First-principles data

PBEsol on HSE06 geometries predicts that an In$_{\mathrm{Zn}}$-N$_{\mathrm{O}}$ pair in zincite (zinc(II) oxide) (charge +1, spin 1/2, about C1 symmetry, nucleus: Zn with 3 O at 1.95 to 1.99 Å and 1 N at 1.99 Å, 1.99 Å from the atom with the most spin) has a quadrupole coupling eQVzz/h of ⁶⁷Zn of -8.22 MHz and a net spin on the atom (in its Voronoi cell) of 0.034 electrons.